Computed values

wurtzite boron nitride(11$\bar{2}$0), d$_{slab}$ = 5.1 Å; HSE06@PBE; calculated E$_{g}$: 5.43 eV [expt.: bulk BN (phase not stated): band gap = 6.4 eV (300 K, indirect)]
hexagonal vanadium niobium carbide VNbC$_{2}$(11$\bar{2}$0) (P$\bar{6}$m2, hexagonal), d$_{slab}$ = 4.5 Å; r2SCAN (remark: doubtful: it includes the strain energy of another functional's geometry); specific surface energy: 3.10 J/m²
ZrNCl (R-3m), sheet, 2 layers; r2SCAN+D3(BJ); cleavage energy E$_{cl}$: 0.28 J/m²
rhombohedral ScSbSe$_{2}$Te (R3m, rhombohedral); PET-OMat-S+D3(BJ) (machine-learned potential); formation energy: -0.82 eV per atom
SnTaVS6 (P312), sheet, 2 layers; LDA; net magnetization: 0.09 μB per atom
gold indium selenide AuInSe$_{2}$, Au$_{Se}$ (q = 0) defect (4-fold site) in a sheet, relative to the pure elements, supercell of 36 atoms; PBE; E$_{form}$: 2.08 eV
rhombohedral GeSiCSn(11$\bar{2}$0) (R3m, rhombohedral), d$_{slab}$ = 7.5 Å; PBE; ionization potential: 4.42 eV
AgCuIn4 (I422), Li substituting for Ag, 1 in 4; rSCAN; density of states within about 0.4 eV of the Fermi energy: 0.351 states/eV per atom